Calculations on a substitutional Ir impurity at the Ga site in wurtzite GaN (charge -1, spin 3/2, about C3v symmetry, nucleus: Ga with 4 N at 1.90 to 1.97 Å, 3.15 Å from the atom with the most spin, mean of 3 alike) with DD-PBE0 on HSE06 geometries yield a ⁶⁹Ga nuclear quadrupole coupling eQV_zz/h of -12.5 MHz and a Voronoi spin population of the atom of 0.011 electrons.
Calculations on the reaction C2H2(g) → C2H2* (addition to dangling bonds; one C atom bonds to each site) at two top atoms that face each other across a trough (bare Si and bare Si) on otherwise H-terminated Si(110) (1.25 nm² cell) with transition-state theory on rev-vdW-DF2//r2SCAN+rVV10 (remark: r2SCAN+rVV10 missed its lab check on barriers) yield a base-10 logarithm of the per-site rate (s⁻¹, per free site) of barrier crossing from the gas at 1 Torr and 400 °C of 4.7, a base-10 logarithm of the per-site rate (s⁻¹, per free site) of barrier crossing from the gas at 1 Torr and 600 °C of 4.7, a base-10 logarithm of the per-site rate (s⁻¹, per free site) of barrier crossing from the gas at 1 Torr and 800 °C of 4.7 and a base-10 logarithm of the per-site rate (s⁻¹, per free site) of barrier crossing from the gas at 1 Torr and 1000 °C of 4.7.
Calculations on a layer of atomic N on the Cu(111) surface (9.9 N atoms/nm²) with RPBE on rescaled rev-vdW-DF2 geometries (remark: the same calculation in rev-vdW-DF2 missed its lab check on pure metals; the layer reconstructs the surface, and other reconstructions may be lower; metastable, as a structure with two adatoms bonded lies lower) yield an E_ads per N atom vs. gas-phase NH3 − (3/2) H2, negative when exothermic of 3.00 eV.
With HSE06 ΔSCF on r2SCAN+rVV10 geometries, we obtain for a Si atom (in Cl5Si2; bonded to 2 Cl and Si, and to F of the surface) of reacted Si2Cl6 (split into Cl5FSi2 (with F from the slab, on Hf) and Cl (on Hf)) on HfO2 (amorphous, 6.7 surface F per nm²) (coverage 0.84 per nm²) (remark: its lab check passed, but had no case like this; one small patch, and a learned potential made the glass; the surface is metastable, as it has a lower form; other products may be lower) a Si 2p3/2 core ionization energy (relative to the vacuum level of the surface with no adsorbate, calibrated using one experimental peak) of 109.52 eV.
Calculations on Nb5 cluster adsorbed on monolayer MoTe2 (lowest heaped or upright form) with r2SCAN+rVV10 yield a d_min(Nb-Nb) in the cluster of 2.34 angstrom, a shortest distance to a surface Te atom of 2.74 angstrom, an overall charge state of the cluster from Bader charge analysis of 1.40 e, a sum of the Hirshfeld spin moments of the cluster atoms of 0.0 Bohr magnetons and a cluster/support interaction energy with the isolated cluster kept at its adsorbed geometry (positive for attraction) of 4.56 eV.
With transition-state theory on RPBE with r2SCAN+rVV10's prefactor, we obtain for a single W adatom on the Al_0.75Ru_0.25 top layer of Al(111) (remark: not checked against measurements; the search for paths was incomplete; a lower route may have been missed; a lower site may have been missed; the adatom is metastable, as it's lower once it enters or rearranges the surface; a saddle lies slightly off the traced path; the adatom is partly embedded, or the surface buckles under it; probably depends on the cell's size; functionals disagree on its spin; the added element's arrangement is assumed; the prefactor is assumed, and may be tenfold off; only a scale, as the barrier is under 3 kT) a per-path rate constant for adatom exchange with a surface atom at 250 °C of 6.8e+11 s⁻¹ and a per-path rate constant for adatom exchange with a surface atom at 400 °C of 1.1e+12 s⁻¹.
Calculations on ZnTe (F-43m) with I replacing 3.12% of the Te atoms (5.6×10²⁰ cm⁻³) (periodic array of neutral dopants, at the undoped r2SCAN+rVV10 lattice, no spin-orbit coupling) with DFT-r2SCAN (remark: not checked against measurements) yield a Fermi level position above the conduction band edge of the undoped host in the rigid-band approximation (RBA) at the same electron count of 0.576 eV and a density of states at the Fermi energy for a rigid-band model of the pristine host with equal electron density of 3.6e+21 per eV per cm³.
Calculations on an ordered monolayer of the thiol C6HF5S (R-SH → RS* + ½ H2, R = pentafluorophenyl) on clean Ta(110) (3.26 molecules per nm², 2 per cell) with BEEF-vdW on rev-vdW-DF2 geometries (remark: this kind of calculation missed its lab check; such changes were mostly too negative; a ring has leant over, and binds through its carbons) yield a work function difference (coated minus uncoated) of 0.63 eV.
Calculations on an O atom (bonded to 1 In and 2 Ga; 2.88 Å from the defect) at an O vacancy holding one H (charge +1; as H on metal; the missing O was bonded to 1 In and 2 Ga; nearest metals Ga at 1.8 Å, In at 2.3 Å, Zn at 2.8 Å, Zn at 2.8 Å and Zn at 3.1 Å) in a-InGaZnO (In:Ga:Zn = 1:2:1) with DFT-r2SCAN (remark: such values missed their lab check; a learned potential made the glass) yield a nuclear quadrupole coupling constant C_Q of ¹⁷O of 6.03 MHz and an EFG asymmetry parameter η of 0.41.
Calculations on the reaction AsH3(g) → AsH2* + H* (dissociative adsorption; AsH2 goes to the Ga atom and H to the As atom) at two bonded surface atoms (bare Ga and bare As) on adsorbate-free GaAs(110) at an in-plane lattice strain of −1.5% (1.31 nm² cell) with rev-vdW-DF2//r2SCAN+rVV10 (remark: r2SCAN+rVV10 missed its lab check on barriers) yield an E_a (relative to the adsorbed state) of 1.08 eV, a transition-state energy relative to the separated reactants of 0.58 eV and a reverse activation energy of 0.66 eV.
With PBE0-D3(BJ)/SMD//B3LYP-D4, we obtain for the aqueous cleavage of the Si-Ge bond of SiH2(GeH3)-GeH3 (a cluster model of SiGe) by F⁻ (2 further explicit waters, etchant at 1 mol/L, associative path) (remark: this method missed its lab check; the change with temperature is unreliable; ωB97M-V's barriers for Ge and SiGe are far above those from measured etch rates) a per-bond log10 TST rate (rate in s⁻¹) for 1 M etchant at T = 80 °C of 0.7.
With LAK with a full core hole on r2SCAN geometries, we obtain for an O atom (neighbours Ga at 1.84 Å (which has 4 O), Ga at 1.86 Å (4 O), In at 2.12 Å (6 O)) in a-InGaZnO (In:Ga:Zn = 4:2:3) (defect-free, quenched sample 5, 1 eV broadening, energy scale calibrated to ZnO's measured peak) (remark: such values missed their lab check; a learned potential made the glass) an O K-edge onset energy (σ = 0.25 Mb) of 532.54 eV, an intensity-weighted mean energy of the O K-edge absorption (528–548 eV) of 538.73 eV, an O K-edge NEXAFS peak position (1st of 2) of 534.0 eV and a hν at the 2nd of 2 O K-edge absorption maxima of 538.1 eV.
Calculations on polar orthorhombic (Pca21) ZrO2 with Gd on 12.5% of the cation sites and compensating vacancies on 3.12% of the O sites ((001) film at +2% biaxial strain, one quasi-random Zr28Gd4O62 cell, uniform polarization reversal with the polar and spacer layers swapping roles) with DFT-PBEsol (remark: not checked against measurements; a more distorted form of the stress-free polar phase is lower) yield a ΔE_sw (switching barrier) of 21.3 meV per formula unit, an energy offset of the reversed-polarization state from the starting state, without dopant migration of 18.6 meV per formula unit and a P_s = ΔP/2 along the c axis of 37.9 μC/cm2.
With DFT-PBEsol, we obtain for the band of the symmetric N-C stretch of CH3 bonded to N (3 modes per cell) at the reacting site after the step Mg-O-H* + Hf(NMe2)4 → Mg-O-Hf(NMe2)3* + HNMe2 (earlier: MgCp2 binds at O-H and loses Cp as CpH, then H2O replaces the grafted group's Cp with OH, releasing CpH) on alpha-cristobalite SiO2 (101) surface carrying 4.9 × 10¹⁴ single silanols/cm² (1.6 nm² cell) (remark: not checked against measurements; the product may have lower forms) a per-cell infrared absorption intensity for light polarized normal to the surface of 17 km/mol.
Calculations on an O atom (bonded to 3 Ga at 1.89 to 1.98 Å) in amorphous indium gallium oxide with an atomic In:Ga ratio of 1:5 (defect-free, quenched sample 3) with r2SCAN with semicore states (remark: such values missed their lab check; a learned potential made the glass) yield a nuclear quadrupole coupling constant C_Q of ¹⁷O of 5.01 MHz.
Calculations on Mg on Ga's site with added H near the interface of Si3N4 on the polar faces of GaN (5.9 Å into the GaN from interface 1, the Ga face, (0001), of GaN against Si3N4) with DFT-r2SCAN (remark: one site in one model; not checked against measurements) yield a passivation reaction energy E_r (products minus reactants) using H2 molecules as the reference, with the Fermi level halfway between the GaN band edges of 0.14 eV.
Calculations on the second saddle point on the aqueous H2O2 oxidation pathway of the Si-Si bond of Si(OH)3-SiH2SiH3, a silicon cluster model (3 further explicit waters, etchant at 1 mol/L, multistep oxidation; at this point: Si-O forms, Si-Si breaks, O-O breaks and H transfer) with B3LYP-D4/C-PCM yield an internuclear distance of the scissile Si–Si bond to the leaving group of 2.479 angstrom and an imaginary frequency magnitude of 502 cm^-1.
With r2SCAN+rVV10, we obtain for the etch step (*N)2SiF2 + HF(g) + NH3(g) → (*N)SiF3 + *NH + NH3(g) (HF breaking the Si-N back bond, with NH3 as the proton's relay; once the site has reacted with 1 HF; the site also has a dative bond to *NH2) on β-Si3N4(0001) with 6.0 F and 6.0 NH per nm² (1.50 nm² cell) (remark: one edge is a state of the slab's back; other bonds change too) an E_HOMO of the reacted slab (E_vac = 0, any gas product removed) of -6.44 eV and a bottom of the slab's unoccupied states relative to vacuum at the end of the step, with any evolved gas removed of -1.85 eV.
With PBEsol ΔSCF on r2SCAN+rVV10 geometries, we obtain for a C atom (in C2H5; bonded to 2 H and C, and to Pt of the surface; one of 2 alike) of reacted GaEt3 (split into C2H5Ga (on Pt) and 2 × C2H5 (on Pt)) on clean Pt(111) (coverage 0.94 per nm²) (remark: not checked against measurements; other products may be lower) a core-level C 1s binding-energy shift (relative to C bonded to 2 H, C and Ga in gaseous GaEt3, after adding the adsorbate-free surface's work function) of -0.41 eV.
With DFT-r2SCAN, we obtain for an O atom (neighbours Ga at 1.83 Å (which has 4 O), Zn at 1.97 Å (4 O), Zn at 2.07 Å (4 O), Zn at 2.31 Å (4 O)) in amorphous Ga-Zn oxide (Ga:Zn = 1:1) (defect-free, quenched sample 3) (remark: not checked against measurements; a learned potential made the glass) an initial-state oxygen 1s core-electron binding energy minus its mean value in the film without defects of -0.08 eV.
With DFT-HSE06, we obtain for oxygen interstitial close to the amorphous Al2O3/amorphous SiO2 interface (0.5 Å into the amorphous Al2O3 from interface 2, bonded to 1 O + 1 Si at charge +1, bonded to 1 Al + 1 Si at charge -2) (remark: one site in one model) a net spin moment, q = +1 of 1 Bohr magnetons, a minimum bond length at the O atom (O–O bond), charge state +1 of 1.307 angstrom, a net atomic charge on the O atom from IAO population analysis, charge state +1 of -0.22 e and a largest atomic Hirshfeld spin population, on O, charge state +1 of 0.54 Bohr magnetons.
Calculations on the band of the skeletal bend at C bonded to three C and Ru (the 2nd highest in wavenumber of 3 such; 2 modes per cell) at the reacting site after the step Ru(dmbd)(CO)3 → Ru(dmbd)(CO)2* + CO* (dmbd = 2,3-dimethylbutadiene) on clean W(110) (1.1 nm² cell) with r2SCAN+rVV10 (remark: the product may have lower forms) yield a contribution of the assigned motion to the band of 36 %.
With TASK on r2SCAN geometries, we obtain for In2O3 (cubic, Ia-3) with a substitutional I content of 9.5×10²⁰/cm³ (2.08% of O lattice sites) (periodic array of neutral dopants, at the undoped r2SCAN lattice, no spin-orbit coupling) (remark: the same calculation in HSE06 missed its lab check) a computed ΔE_g on doping (host-like band edges) of 0.001 eV.
With DFT-HSE06, we obtain for Sc on Ge's site in rutile GeO2 (space group P42/mnm) (charge 0, spin 1/2, about Cs symmetry, nucleus: O with 3 Ge at 1.87 to 1.92 Å, 2.55 Å from the atom with the most spin, mean of 2 alike) an isotropic ¹⁷O HFCC of -3.36 MHz, an anisotropic ¹⁷O hyperfine coupling constant b (A∥ = a + 2b) of -6.43 MHz, a ¹⁷O quadrupole coupling constant of 7.43 MHz, an EFG asymmetry parameter η of 0.04, a Voronoi spin population of the atom of 0.032 electrons and a l = 0 projected spin population in the atom's PAW sphere of 0.001 electrons.
Calculations on the reaction Al(N(CH3)2)* → Al* + N(CH3)2* on Al-terminated D023-ZrAl3(110) with rev-vdW-DF2 (remark: the barrier may be too low, as DFT didn't follow the whole path) yield an Al–N distance in the transition state, breaking bond of 3.12 angstrom, a modulus of the imaginary harmonic frequency of the transition structure on a rigid slab of 73 cm^-1, a q_Bader(ads) at the TS of -0.68 e and a change in forward activation energy on including zero-point energy of -0.06 eV.
With r2SCAN+rVV10, we obtain for a Cl atom (in ClMoO2; bonded to Mo) of the adsorbed product of the step S-H* + MoO2Cl2 → S-MoO2Cl* + HCl on (SH + H)/Ge(100)-(2×1) (one pair per dimer, all SH on one side of the row) (coverage 0.78 per nm²) (remark: the product may have lower forms) a Cl-Mo bond distance of 2.28 angstrom and a height z (z = 0 at the top heavy atom of the adsorbate-free surface) of -0.1 angstrom.
With harmonic transition-state theory on RPBE//rev-vdW-DF2, we obtain for the elementary step Ir(1,5-cyclooctadiene)(cyclopentadienyl)* + O* → Ir(cyclo[CCH2CH2CHCHCH2CH2CH])(cyclopentadienyl)* + OH* over Ir(100) (cod: 1,5-cyclooctadiene) (remark: a lower path, on which other bonds change too, may exist; a much lower path may exist) a log10 of the forward rate constant in site⁻¹ s⁻¹ at 200 °C and unit coverages of -7.1, a log10 of the forward rate constant in site⁻¹ s⁻¹ at 300 °C and unit coverages of -3.6 and a log10 of the forward rate constant in site⁻¹ s⁻¹ at 400 °C and unit coverages of -1.2.
With DFT-r2SCAN, we obtain for the 17 O atoms (those within 4 Å of the defect) at an O vacancy holding one H (charge -1; as H on metal; the missing O was bonded to 4 In; nearest metals In at 1.9 Å, In at 2.0 Å, In at 2.3 Å, In at 2.9 Å and Zn at 3.7 Å) in amorphous indium zinc oxide with an atomic In:Zn ratio of 5:1 (remark: not checked against measurements; a learned potential made the glass; it may ionize in a larger cell; metals trap two of the electrons, and in HSE06 such forms are almost never as stable as charge +1; without the cell's charged background, about 0.2 eV higher per unit of positive charge) an average defect-induced change in the initial-state O 1s binding energy of the same atoms of -0.12 eV.
Calculations on Ge on Cd's site in Mg3CdTe4 (space group P-43m) (an ordered alloy) with DFT-HSE06 (remark: spin-orbit coupling matters here, and is left out; the host's gap may be too narrow) yield a (2+/+) CTL above the VBM of 0.65 eV, a (2+/+) CTL below the CBM of 2.10 eV, a (+/0) CTL above the VBM of 1.04 eV and a (+/0) CTL below the CBM of 1.71 eV.
Calculations on Al(N(CH3)2)2(acac) adsorbed on Al/Cu-terminated θ-CuAl2(101) (acac: acetylacetonate) with RPBE//rev-vdW-DF2 (remark: the same calculation in rev-vdW-DF2 missed its lab check) yield an adsorption energy ΔE_ads (exothermic negative) of -0.22 eV and an energy of formation from Al(s), CH4(g), H2O(g), NH3(g) and H2(g) of 8.65 eV.
Calculations on ZnS (wurtzite), Cd content 41.7% of cation sites (stress-free, one quasi-random Zn28Cd20S48 cell) with DFT (LDA) (remark: not checked against measurements) yield a static dielectric constant perpendicular to c at fixed strain of 8.96, a clamped static relative permittivity along the c axis of 9.49, an ε∞ (E ⊥ c) of 6.24 and an ε_zz^∞ (z ∥ c) of 6.37.
With r2SCAN+rVV10, we obtain for the reaction Se-Se + H2 → Se-H + H-Se of one molecule with one Se-Se bond in GeSe2 (amorphous) (at one 2.41 Å bond picked for a low transition state, with the attacked Se bonded to 1 Ge and 1 Se, and the leaving Se to 1 Se and 1 Ge at an angle of 96° to the bond) (remark: barely checked against measurements; a learned potential made the glass; probably about 0.2 eV too low, to judge by coupled cluster on molecules) a ΔE‡ (relative to the separated gas molecule and glass) of 1.37 eV and an activation energy relative to the molecule's lowest-energy state next to the bond of 1.23 eV.